1. Rh2CaGeP [I4mm, No. 107]: PBEsol density of states within about 0.4 eV of the Fermi level 0.485 states/eV per atom
2. Cu2RhMg3, slab cut parallel to the (110) plane, ≈9-Å-thick layer: WC (remark: doubtful) density of states within about 0.2 eV of the Fermi level 0.635 states/eV per atom
3. Pd3CoSi4 [Pm, No. 6], Si-site Ga (site 4 of 4), 1/16 substitution: PBEsol density of states within about 0.4 eV of the Fermi level 0.246 states/eV per atom
4. TiHf2Se4Te2 [C2/m, No. 12]: rev-vdW-DF2 density of states within about 0.2 eV of the Fermi level 0.262 states/eV per atom